DFT results

[PET-OMAD-S+D3(BJ) (machine-learned potential)] Mo2SSe3 (space group P3m1), +3% shear strain between [1-100] and [11-20]: strain energy per atom = 3.715 meV atom⁻¹, tangential stress = 2.203 GPa
[WC] Na2V3S6Te (space group P-62m): calculated energy gap = 0.0 eV